First-principles data

Calculations on MgAg2AsS4 [#82] with LDA yield a density of states within about 0.4 eV of the Fermi energy of 0.306 states/eV per atom. Calculations on cesium hexachloroosmate (Cs2OsCl6) [#225] with PBEsol yield a formation enthalpy of -1.27 eV per atom.